Calculated properties

gallium zinc oxide (amorphous, 5 Ga per 1 Zn), 60 Ga atoms, melt-quench model no. 4, without defects | DFT-r2SCAN (remark: not checked against measurements; a learned potential made the glass) | site-averaged Ga 1s binding energy shift ΔE$_B$ neglecting final-state effects for the 31 atoms with a first coordination shell of 4 O, relative to the overall Ga average 0.02 eV | site-averaged Ga 1s binding energy shift ΔE$_B$ neglecting final-state effects for the 28 atoms with a first coordination shell of 5 O, relative to the overall Ga average -0.01 eV
CoCp2/Al(CH$_3$)$_2$Cl/H$_2$ thermal ALD of CoAl on Al/Co-terminated CoAl(110), doses: 10 Pa for 2 s then 100 Pa for 10 s then 100 Pa for 10 s, with 5 s purges | a mean-field microkinetic model on r²SCAN+rVV10//rev-vdW-DF2 (worse than guessing on published processes) (remark: this model missed its lab check; the model has no sink for the precursor's carbon, so any that stays limits growth; the slab's lower magnetic state isn't used; no growth of CoAl; that may be false, as this functional puts deposition too far uphill) | net number of Al atoms deposited per unit area per cycle at 200 °C 0.00 atoms/nm² | net number of Co atoms deposited per unit area per cycle at 200 °C 0.00 atoms/nm²
initially bare ZrN(100), after adsorbing 9.5 S per nm², reaction 1/2 S2(g) → S(surface), 0.84 nm² cell | RPBE//r²SCAN+rVV10 (remark: not checked against measurements; a rebuilt layer, which a real surface needn't reach; the slab may be too thin) | coverage-averaged reaction energy, 0 → this coverage -1.72 eV | ΔE$_r$ averaged over the coverage interval starting at 7.2 nm⁻² and ending at this coverage -1.09 eV
Au(111) + 20.6 O/nm² (adsorbed on the bare surface), periodic surface cell, 0.87 nm² in area | r²SCAN+rVV10 (remark: a rebuilt layer, which a real surface needn't reach; from a provisional projection) | mean ICOHP of the intact Au–Au back bonds before modification, for surface Au bonded to 1 O of the added atoms -0.67 eV | back-bond strength as mean ICOHP after modification, intact Au–Au bonds of surface Au bonded to 1 added O -0.68 eV